First-principles data

Within DFT (r2SCAN), an O vacancy with added 2 H near the interface of orthorhombic HfO2(100) on amorphous SiO2 (0.3 Å into the orthorhombic HfO2 from interface 1) (remark: one site in one model; includes a wider rearrangement of the stack; not checked against measurements) is found to have a binding energy (positive if bound) relative to 2 separate atoms of interstitial H 6.4 Å into the amorphous SiO2 (Fermi level at mid-gap of orthorhombic HfO2) of 2.05 eV.